formula; space group; case; theory; remark; change in formation energy at +2% biaxial strain in the (001) plane in the most favourable orientation (charge +1, Fermi level at the valence band top) [meV]; change in formation energy at -1% strain under uniaxial stress along [110] in the most favourable orientation (charge +1, Fermi level at the valence band top) [meV]
3C-SiC; F-43m; B on C's site next to B on C's site, in its lowest form at each charge; HSE; "a charge isn't stable at this strain; not checked against measurements"; -363; -30